Computed values

According to r2SCAN, intermetallic Mg<sub>3</sub>W<sub>5</sub>Ag<sub>2</sub> (space group P4/nmm, no. 129) has a mean atomic volume of 17.4 A^3/atom. At the r2SCAN+U level, magnesium vanadium oxide (MgVO<sub>2</sub>) (space group I4<sub>1</sub>/amd, no. 141) shows a mean atomic volume of 9.7 A^3/atom. At the r2SCAN level, molybdenum gallium silicide (MoGa<sub>2</sub>Si) (space group P4/nmm, no. 129) shows a mean atomic volume of 15.2 A^3/atom. At the r2SCAN+U level, molybdenum oxide (Mo<sub>3</sub>O<sub>8</sub>) (space group P2/c, no. 13) shows a mean atomic volume of 18.1 A^3/atom.